First-principles data

| formula | system | functional | remark | result |
|---|---|---|---|---|
| H_i defect in amorphous In-Si-Zn oxide, cation ratio In:Si:Zn = 3:1:2 | - | DFT (r2SCAN) | a learned potential made the glass; not checked against measurements; some of its traps are shallow in r2SCAN, and may ionise in a larger cell | standard deviation over sites of the energy as a hydroxyl beside two trapped electrons less that as a hydride (charge -1) 0.35 eV |
| MoO(CH<sub>3</sub>O)Cl<sub>3</sub> + CH<sub>3</sub>OH → MoO(CH<sub>3</sub>O)<sub>2</sub>Cl<sub>2</sub> + HCl protolysis transition state in the gas phase | singlet path | ωB97X-D3(BJ) | - | magnitude of the imaginary frequency 766 cm-1; total Hirshfeld charge on the first reactant's atoms -0.05 e |
| hydroxylated α-Al2O3(0001), with 15.3 bridging OH per nm² | surface O atom (bonded to H and 2 Al, and to Al of the adsorbate; donating 2 H bonds to O; 0.1 Å above the adsorbate-free surface's top heavy atom) beside the adsorbed product of the step O-AlEt2* + O3 → O-AlEt(CH2CH2-OOOH)* (earlier: AlEt3 monomer binds at O-H and loses Et as C2H6), coverage 0.73 per nm² | r2SCAN+rVV10 | the product may have lower forms | bond length O-H 0.99 Å; shortest bond length O-Al 1.87 Å; longest bond length O-Al 2.08 Å; bond length O-Al (to the adsorbate) 2.05 Å; shortest hydrogen-bond length from H to its acceptor (donated to O) 1.94 Å |
| amorphous ternary oxide containing indium and gallium in a mole ratio of 2 to 1 | In atom (bonded to 6 O; 3.32 Å from the defect) at interstitial H (charge -1; as a hydroxyl; nearest metals In at 2.5 Å, Ga at 2.6 Å, In at 2.6 Å, In at 2.7 Å and In at 3.3 Å) | DFT (r2SCAN) | not checked against measurements; a learned potential made the glass; metals trap two of the electrons, and in HSE06 such forms are almost never as stable as charge +1; without the cell's charged background, about 0.2 eV higher per unit of positive charge; with the core hole its sign may differ | initial-state In 1s binding-energy shift (relative to its element's mean in the defect-free film) -0.02 eV; initial-state In 1s binding-energy shift (relative to the same atom without the defect) -0.03 eV |
| baddeleyite-type hafnium dioxide | Hf-site Cu (Cu<sub>Hf</sub>), charge -2, 1 unpaired electron, Cu relaxed off the site, no free-carrier scattering, 1e20 defects/cm³ | PBEsol (partly with r2SCAN force constants) + T-matrix and Boltzmann transport | the same calculation in r2SCAN missed its lab check on dopants that give free carriers; the defect's scattering is probably a little low; leaves out scattering by the defect's spin or reorientation; the host's anharmonic force constants fit less well than usual | mean phonon-defect scattering rate from the force-constant change alone (1.5 THz) 15 ns⁻¹; mean phonon-defect scattering rate from the force-constant change alone (2 THz) 90 ns⁻¹; mean phonon-defect scattering rate from the force-constant change alone (3 THz) 77 ns⁻¹; mean phonon-defect scattering rate from the force-constant change alone (4 THz) 77 ns⁻¹; mean phonon-defect scattering rate from the force-constant change alone (6 THz) 95 ns⁻¹; mean phonon-defect scattering rate from the force-constant change alone (8 THz) 100 ns⁻¹ |
| glassy Ga<sub>2</sub>O<sub>3</sub> | Ga atom (bonded to 4 O at 1.82 to 1.86 Å) (the lower in coupling of 2 such), defect-free, quenched sample 6 | DFT (r2SCAN) | such values missed their lab check; a learned potential made the glass | quadrupole coupling C_Q of ⁷¹Ga -11.7 MHz; field-gradient asymmetry η 0.39 |
| SiO<sub>2</sub>(101) (α-cristobalite, 4.9 single silanols/nm²) | band of the rock of CH3 bonded to Si (the highest in wavenumber of 3 such; 3 modes per cell) at the reacting site before the step O-SiMe3* + SiCl4 → O-SiCl3* + SiMe3Cl (earlier: SiMe3(NMe2) binds at O-H and loses NMe2 as HNMe2), 1.6 nm² cell | DFT (PBEsol) | not checked against measurements | infrared intensity (per cell, field normal to the surface) 40 km/mol |
| orthorhombic Hf0.5Zr0.5O2(100) on amorphous Al2O3 | O vacancy (charge +2; at the interface; nearest its centre are O at 1.2 Å, O at 2.2 Å and Hf at 2.2 Å) in a stack | PBEsol on HSE06 geometries | atoms' shifts narrowly missed their lab check; one small model of the interface; the alloy is an ordered stand-in | initial-state O 1s binding-energy shift caused by the defect (one atom 2.4 Å from the defect's centre) 0.72 eV; initial-state O 1s binding-energy shift caused by the defect (one atom 2.6 Å from the defect's centre, the lower in value of 2 sorts there) 0.48 eV; initial-state O 1s binding-energy shift caused by the defect (one atom 2.6 Å from the defect's centre, the higher in value of 2 sorts there) 0.87 eV; initial-state Al 2p binding-energy shift caused by the defect (one atom 2.7 Å from the defect's centre) 0.30 eV; initial-state O 1s binding-energy shift caused by the defect (one atom 2.7 Å from the defect's centre, the lower in value of 2 sorts there) 0.37 eV; initial-state O 1s binding-energy shift caused by the defect (one atom 2.7 Å from the defect's centre, the higher in value of 2 sorts there) 0.64 eV |
| amorphous In-Ga-Zn oxide (In:Ga:Zn = 5:1:3) | Zn atom (bonded to 5 O; 3.98 Å from the defect) at an O vacancy (charge +2; the missing O was bonded to 2 In and 2 Zn; nearest metals In at 2.1 Å, Zn at 2.2 Å, In at 2.6 Å, Zn at 2.8 Å and In at 3.4 Å) | HSE06 on r2SCAN geometries | such values missed their lab check; a learned potential made the glass; the sign means little, as η is near 1 | quadrupole coupling C_Q of ⁶⁷Zn 12.9 MHz |
| *CCCH<sub>2</sub>O + *O → *CCCHO + *OH on Ir(100) | - | rev-vdW-DF2 | not checked against measurements | reaction energy (each species adsorbed separately) -0.38 eV |
| gaseous Ti(NEt2)4 | name: tetrakis(diethylamido)titanium | ωB97X-D3(BJ) | - | zero-point energy 15.224 eV |
| F_O in amorphous In-Ga-Zn-O (In:Ga:Zn = 2:1:1) | at an O site originally bonded to Zn at 1.98 Å, In at 2.07 Å, In at 2.15 Å, In at 2.28 Å | hybrid DFT (HSE06) | a learned potential made the glass; not checked against measurements; one site in one model | Fermi level, counted upwards from the conduction band minimum, at which the ion takes two electrons and parts into a neutral O vacancy and a distant ion (charge +1) 0.50 eV |